[r2SCAN+U] BaMnO(BO3) (Pnma), (001) surface, ending in O over B, 2 O, Ba and O, from the bulk band edges: E_vac − E_CBM = 2.85 eV
[r²SCAN] (100)-oriented Y2ZnO4 surface (C2/m), O termination above O and Y, from the bulk band edges: E_vac − E_CBM = 2.94 eV
[r²SCAN] (110)-oriented ZrPtSn surface (F-43m), ZrPtSn termination above ZrPtSn, from the bulk band edges: E_vac − E_CBM = 3.46 eV
[HSE06] (100)-oriented Ni4TiGeO8 surface (F-43m), a half-occupied layer of Ni2O4 termination above Ti, from the bulk band edges: E_vac − E_CBM = 3.95 eV
[HSE06] (10-10)-oriented 6H-perovskite Ba3MgSb2O9 surface, Ba2O2 (out of Ba2Sb2O2) termination above 2 O, 2 Sb (out of Ba2Sb2O2) and 4 O, from the bulk band edges: E_vac − E_CBM = 0.73 eV
[r²SCAN] (20-1)-oriented β-Ga2O3 surface (C2/m), Ga termination above O, from the bulk band edges: E_vac − E_CBM = 5.29 eV [measured: Ga2O3 (C2/m): electron affinity 4 eV (approximate)]
[HSE06] (100)-oriented BiGa2S4 surface (P4/nnc), 2 S termination above BiGa2, from the bulk band edges: E_vac − E_CBM = 3.74 eV
[r²SCAN] (100)-oriented GaTaF6 surface (Fm-3m), F termination above GaTaF4, from the bulk band edges: E_vac − E_CBM = 3.30 eV
[HSE06] BaSrTeSe (R3m), (21-34) surface, ending in BaSrTeSe over BaSrTeSe, from the bulk band edges: E_vac − E_CBM = 2.31 eV
[HSE06] (10-10)-oriented La4Ge3S12 surface (R3c), Ge termination above LaS, from the bulk band edges: E_vac − E_CBM = 2.77 eV
[r2SCAN+rVV10] (10-1)-oriented Tl2HfSe3 surface (P2_1/m), Tl termination above Se, from the bulk band edges: E_vac − E_CBM = 3.71 eV
[r²SCAN] SrGe7P12 (R-3), (11-20) surface, ending in Ge over P, from the bulk band edges: E_vac − E_CBM = 3.69 eV
[r2SCAN+U] Sc3MoO6 (R-3), (11-20) surface, ending in O over 2 Sc, from the bulk band edges: E_vac − E_CBM = 2.20 eV
[r²SCAN] Y2O2(O2) (C2/m), (001) surface, ending in O over Y, from the bulk band edges: E_vac − E_CBM = 1.40 eV
[HSE06] (11-20)-oriented YBi2ScO6 surface (R3), O termination above O, O and YBi2Sc, from the bulk band edges: E_vac − E_CBM = 2.53 eV
[HSE06] (110)-oriented NiV2O6 surface (P-1), O termination above a half-occupied layer of O, O, V and V2O2, from the bulk band edges: E_vac − E_CBM = 5.87 eV
[r2SCAN+rVV10] (100)-oriented Cs3SbS4·H2O surface (P2_1/c), S termination above Cs, from the bulk band edges: E_vac − E_CBM = 2.64 eV
[r²SCAN] (001)-oriented Na3MgHP2O8 surface (P-1), a half-occupied layer of NaH termination above O, from the bulk band edges: E_vac − E_CBM = 0.26 eV
[r2SCAN+U] Ba3Ti4O9 (C2), (100) surface, ending in O over Ba, from the bulk band edges (remark: The ionisation energy lies outside the usual range, so it may be wrong): E_vac − E_CBM = 0.88 eV
[HSE06] (111)-oriented Ag2CdGeTeSe3 surface (Cm), Ag termination above Se and Cd, from the bulk band edges: E_vac − E_CBM = 4.94 eV
[r²SCAN] (110)-oriented SrTe3O8 surface (P4_2/m), a half-occupied layer of Sr termination above O, from the bulk band edges: E_vac − E_CBM = 2.24 eV
[HSE06] Na2Mn(NH2)4 (P21/c), (010) surface, ending in half a plane of H over H, H, N, H, N, Na, H, Mn, N, NaH, H, N, H, H, N, H, NaH, N, Mn, H, Na, N, H, N, H, H, 2 H and H, from the bulk band edges: E_vac − E_CBM = 1.38 eV
[r2SCAN+rVV10] vacancy-ordered double perovskite Cs2TeCl6 (Fm-3m), (331) surface, ending in 2 Cl (out of CsCl3) over CsCl (out of CsCl3) and Te, from the bulk band edges: E_vac − E_CBM = 3.78 eV
[HSE06] (101)-oriented II-Ni4Nb2O9 surface, O (out of 5 O) termination above O, Ni, 4 O (out of 5 O), Nb, Ni, Ni2Nb, 6 O, Ni2Nb, Ni, Nb and 5 O, from the bulk band edges: E_vac − E_CBM = 3.83 eV